PET-OMat-S (machine-learned potential) predicts that a substitutional As impurity at the Sb site in Ga<sub>2</sub>SbS<sub>4</sub> (space group I4/m, No. 87) (sublattice concentration 1/4) has an energy of substitution of 0.52 eV.
DFT-HSE06 predicts that a neutral S vacancy defect in SrS<sub>2</sub> (strontium disulfide) (space group C2/c, No. 15) (24-atom host supercell, Sr-rich regime) (remark: doubtful: it includes the strain energy of another functional's geometry) has a formation energy of -1.50 eV.
DFT-HSE06 predicts that a neutral C vacancy defect (next to 6 V) in TiVInC (space group P-3m1, No. 164) (32-atom supercell) has a mean density of states in a window of roughly ±0.4 eV centred on E<sub>F</sub> of 0.323 states/eV per atom.
DFT-HSE06 gives MgIn2SeSTe2 (space group P1) a mean atomic volume of 31.8 Å³ per atom.
MACE-MPA-0 (machine-learned potential) gives MgGaVS<sub>3</sub>Se (space group Cm, No. 8) a θ<sub>D</sub>^el of 239.1 K.
SG4 gives Pt8Te3Se5 (space group Cm) a calculated E<sub>gap</sub> of 0.00 eV.
DFT-PBEsol predicts that the (110) surface of Ta2S3 (space group P21/m) (11.4 Å film) has a mean density of states in a window of roughly ±0.2 eV centred on E<sub>F</sub> of 0.420 states/eV per atom.
PET-OMat-S (machine-learned potential) gives a neutral W-on-Al antisite (site 1 of 3) in WAl<sub>3</sub> (space group Pmm2, No. 25) (32-atom host supercell, Al-rich regime) a formation energy of 1.39 eV.